* strontium tungstate (C2/c), calcium dopant on a strontium site, 1 in 4: TPSSh calculated largest energy gap near the Fermi level 5.336 eV, calculated energy gap between occupied and unoccupied states 5.336 eV
* CaNiAl (Pbcm), (010) surface, 15.0 Å film: LDA (remark: doubtful: it includes the strain energy of another functional's geometry) surface energy γ 1.62 J m⁻²
* (110) ordered Ba0.5Sr0.5Al surface (Cmcm), 13.1 Å film: r²SCAN+rVV10 (remark: doubtful: it includes the strain energy of another functional's geometry) surface energy γ 0.74 J m⁻²
* RbUAuTe3 (Cmcm): r2SCAN (remark: doubtful: it includes the strain energy of another functional's geometry) formation energy from the elements -0.97 eV per atom
* hafnium germanate (P4/nbm), scandium dopant on a hafnium site, 1 in 8: DSH calculated energy gap between occupied and unoccupied states 0.000 eV, cell spin magnetic moment 1 Bohr magnetons, maximum local spin moment 0.062 Bohr magnetons
* (10-10) Zr6CO2 surface (P-31m), 14.6 Å film: SevenNet-0 (machine-learned potential) surface energy γ 0.88 J m⁻²
* FePtCu2 (I-4m2), neutral platinum-on-copper antisite (site 1 of 2), 32-atom cell: r2SCAN DOS near E_F (about ±0.4 eV) 0.544 states/eV per atom, spin polarisation in the vicinity of the Fermi level -51.69 %, maximum local spin moment 3.341 Bohr magnetons
* (110) TaTcIrAl surface (F-43m), 10.9 Å film: rev-vdW-DF2 (remark: doubtful: it includes the strain energy of another functional's geometry) surface energy γ 2.93 J m⁻²
* Ta5Ti2C7 (R-3m): PBEsol bulk modulus B 319 GPa
* nickel(II) orthosilicate spinel, nitrogen dopant on an oxygen site, 1 in 16: r²SCAN+rVV10 cell spin magnetic moment 15 Bohr magnetons, maximum local spin moment 1.680 Bohr magnetons
* TiCoAl (Cmcm), (100) surface, 7.7 Å film: r2SCAN mean distance to the closest neighbouring atom 2.359 Å, film thickness t from the outermost nuclear positions 6.033 Å, shortest interatomic distance 2.320 Å
* NaAuGe (Imm2), neutral sodium vacancy (site 2 of 2), 24-atom cell, from the pure elements: r2SCAN formation enthalpy 1.83 eV